Simulation summary

r²SCAN+U+rVV10 run on C8H13BaCoNO10 (space group P-1, No. 2) finished: electron effective mass along a direction 11° from [001] = 7.1 mₑ, electron effective mass me* (18° off the b-axis) = 19 mₑ
r²SCAN+rVV10 run on C15H11N5O (space group P-1, No. 2) finished: me* at 12° from the (100) plane normal = 5.2 mₑ, electron effective mass me* (4° off the b-axis) = 14 mₑ
r²SCAN+U run on tavorite LiVPO4F finished: electron effective mass along a = 2.2 mₑ, electron effective mass at 2° from the normal to the ac plane = 37 mₑ
r2SCAN run on CuGeON (space group Pmc21, No. 26) finished: conduction-band effective mass along c = 0.48 mₑ, electron effective mass along a = 0.51 mₑ, me* along b = 0.64 mₑ